First-principles data

SevenNet-l3i5 (machine-learned potential) run on Sn2Ge6TeSSe6 (Cm) (remark: doubtful: it includes the strain energy of another functional's geometry) finished: mixing energy relative to SnGe₃SSe₃ and SnGe₃TeSe₃ in the Pm structure = 0.350 meV per atom